{"compound": "amorphous InGaZnO4 (cooled at 270 K/ps)", "system": "O atom (bonded to 2 In and 1 Ga; 3.77 Å from the defect) at interstitial H (charge +1; as a hydroxyl; nearest metals Ga at 2.4 Å, In at 2.6 Å, In at 2.8 Å, Zn at 2.9 Å and Ga at 3.1 Å)", "method": "LAK on r2SCAN geometries", "remark": "such values missed their lab check; a learned potential made the glass", "¹⁷O quadrupolar coupling constant C_Q [MHz]": 4.05}
{"compound": "amorphous In-Ga-Zn oxide (In:Ga:Zn = 5:1:6)", "system": "O atom (bonded to 2 In and 1 Zn at 1.95 to 2.09 Å), defect-free, quenched sample 4", "method": "LAK on r2SCAN geometries", "remark": "such values missed their lab check; a learned potential made the glass", "¹⁷O quadrupolar coupling constant C_Q [MHz]": 4.09}
{"compound": "amorphous indium gallium zinc oxide with an atomic ratio of In:Ga:Zn = 4:1:1", "system": "O atom (bonded to 3 In and 1 Zn at 2.07 to 2.20 Å), defect-free, melt-quenched sample 4", "method": "r2SCAN with semicore states", "remark": "such values missed their lab check; a learned potential made the glass", "¹⁷O quadrupolar coupling constant C_Q [MHz]": -2.70}
{"compound": "Ga2O3 in the amorphous phase", "system": "O atom (bonded to 3 Ga; 2.45 Å from the defect) at an O vacancy (charge 0; the missing O was bonded to 3 Ga; nearest metals Ga at 1.5 Å, Ga at 1.6 Å, Ga at 2.5 Å, Ga at 3.3 Å and Ga at 3.3 Å)", "method": "r²SCAN", "remark": "such values missed their lab check; a learned potential made the glass", "¹⁷O quadrupolar coupling constant C_Q [MHz]": 6.28, "ηQ": 0.62}